Within r2SCAN, ordered Hg0.6Zn0.4Te (R3m) (remark: without LO-TO splitting) is found to have a highest Γ-point phonon frequency of 182 cm^-1.

Ca4Nb2O9 (P63/m) was studied in SevenNet-l3i5+D3(BJ) (machine-learned potential) (remark: without LO-TO splitting), where its highest Γ-point phonon frequency equals 795 cm^-1.

Within rVV10, Pt2HfS5Se (P3m1) (remark: without LO-TO splitting) is found to have a highest Γ-point phonon frequency of 319 cm^-1.

Within PET-OMat-S (machine-learned potential), δ-AuSn (P63/mmc) (remark: without LO-TO splitting) is found to have a highest Γ-point phonon frequency of 153 cm^-1.

B19 AuTi (under biaxial strain of +1% in the (001) plane) was studied in PET-OMat-S (machine-learned potential) (remark: without LO-TO splitting), where its highest Γ-point phonon frequency equals 193 cm^-1.

Within PBEsol, Li2CsSb (Amm2) (remark: without LO-TO splitting) is found to have a highest Γ-point phonon frequency of 410 cm^-1.

ordered In0.5Al0.5Y2Zn (R-3m) was studied in PET-OMAD-S (machine-learned potential) (remark: without LO-TO splitting), where its highest Γ-point phonon frequency equals 256 cm^-1.

ordered Hg0.75Mg0.25Se0.25Te0.75 (Pmm2) was studied in PBEsol (remark: without LO-TO splitting), where its highest Γ-point phonon frequency equals 250 cm^-1.

Within rVV10, V2ZrS4Se2 (P-3m1) (under biaxial strain of -2.25% in the (0001) plane) (remark: without LO-TO splitting) is found to have a highest Γ-point phonon frequency of 375 cm^-1.

Within HSE06, ordered Sc0.2In0.6Al0.2N (R3m) (+3% uniaxial strain parallel to [1-100]) (remark: without LO-TO splitting) is found to have a highest Γ-point phonon frequency of 749 cm^-1.

Within PBEsol, ZnSnSrSb2 (Cmc21) (keeping the BaSnZnSb2 lattice) (remark: without LO-TO splitting) is found to have a highest Γ-point phonon frequency of 145 cm^-1.

Within rVV10, N3Cl (Cmc21) (P = 4 GPa) (remark: without LO-TO splitting) is found to have a highest Γ-point phonon frequency of 2090 cm^-1.